Crystal  Symmetry  Functional  net magnetization [Bohr magnetons per atom]
BaMn2P2  I4/mmm  r2SCAN+rVV10  0.00
CsCo2S4  I4/m, #87  r2SCAN  0.00
ScTa4C3F  P-3m1  r2SCAN+rVV10  0.00
wurtzite AlSb  P63mc  PBE  0.00
Cs2In3I11  C2, #5  PBE  0.00
Rb2LaIBr4  R-3m, #166  HSEsol  0.00
Li2AlGe  Fm-3m  r2SCAN  0.00
Co3Fe6Ga3O16  R3m, #160  r2SCAN+U  0.00